α-quartz SiO2 (P3221), Mg on Si's site next to interstitial Li, net spin 1 μB at charge 0 and 0 μB at charge -1 | HISS (remark: the carrier changes its orbital on the way; from an extrapolated curve; such barriers missed their lab check, and real ones can be far lower) | classical activation energy for hole capture at charge -1, from the CC diagram: 0.28 eV
bixbyite In2O3 (#206), defect pair of In-site Zn and a vacancy on the In sublattice, on the In site with 6 O neighbours at a mean 2.18 Å and the In site with 6 O neighbours at a mean 2.19 Å, net spin 3 μB at charge +1 and 2 μB at charge 0 | HISS + one-dimensional multiphonon theory with HSE06 coupling (remark: the same atoms are lower as another defect; the spin is unsure; the host also self-traps holes; from an extrapolated curve; near or past the s-wave limit, so it only shows fast capture; such values missed their lab check badly, and real capture can be far faster) | σ_p (direct multiphonon, 300 K, q = 0): 1.2e-14 cm²
the gas-phase protolysis SiHI2CH3 + HI → SiHI3 + CH4 | transition-state theory with Eckart tunneling on PBE0-D3(BJ)//ωB97X-D3(BJ) (remark: the same calculation in ωB97M-V missed its lab check on rates) | log₁₀ of the second-order rate constant (cm³ molecule⁻¹ s⁻¹) in the infinite-pressure limit at 100 °C: -37.4 | log₁₀ of the second-order rate constant (cm³ molecule⁻¹ s⁻¹) in the infinite-pressure limit at 200 °C: -32.4 | log₁₀ of the second-order rate constant (cm³ molecule⁻¹ s⁻¹) in the infinite-pressure limit at 300 °C: -29.1 | log₁₀ of the second-order rate constant (cm³ molecule⁻¹ s⁻¹) in the infinite-pressure limit at 400 °C: -26.8
Mo (#229), ordered alloy with Al on 1 of 16 Mo sites, neutral Mo15Al cell of symmetry Pm-3m, in tension along [100], other stresses relaxed | GGA-PBEsol (remark: not checked against measurements; earlier instabilities weren't tested) | theoretical tensile strength, taken at the first true-stress peak: 26.0 GPa | engineering strain corresponding to the ideal tensile strength: 12.5 % | relative change in ideal tensile strength (ITS) compared with the undoped material: -13.8 %